First-principles data

monoclinic LaCN₂Br in P2₁/m, monoclinic was studied in r²SCAN, where its low-frequency dielectric constant equals 14.
Within r²SCAN, tetragonal Li₂CdTiO₄ in I-4, tetragonal is found to have a low-frequency dielectric constant of 8.